First-principles data

crystal, space group, functional, energy of formation [eV/atom]
In2Au2Sb, P-3m1, PET-OMAD-S (machine-learned potential), -0.12